TiYBr6 in R3, no. 146; LDA; calculated band gap: 0.0 eV
NiRb2F6 in Fm-3m, no. 225, cell parameters taken from Cs2NiF6; PBEsol; calculated band gap: 1.7 eV
In2YKBr6 in R3, no. 146; HISS+SOC; calculated band gap: 4.4 eV
Ga2In3P2As3 in C2, no. 5; HSE06; calculated band gap: 1.1 eV
BiIn4Sb3 in P-43m, no. 215, uniaxial [001] strain of +0.8%; PBEsol; calculated band gap: 0.0 eV
ZnCa3O4 in Cmmm, no. 65; r2SCAN; calculated band gap: 3.6 eV
CdCN2 in R-3m, no. 166, (11-20) biaxial strain, ε∥ = +3%, ε⊥ = 0; HSE06; calculated band gap: 3.4 eV
Mo3Ti3Ge2Si in P-62m, no. 189, uniaxial [0001] strain of -1%; mBEEF; calculated band gap: 0.0 eV
cubic antiperovskite K3OI; r2SCAN; calculated band gap: 1.6 eV
ordered Zn0.6Hg0.4Te in R3m, no. 160, cell parameters taken from Cd3Hg2Te5; SCAN0; calculated band gap: 1.1 eV
BiScSr2O6 in R-3, no. 148, cell parameters taken from Ba2ScBiO6; DD-RSH-CAM; calculated band gap: 4.5 eV
In4Pt4Cd3Mg in P-43m, no. 215; r2SCAN; calculated band gap: 0.0 eV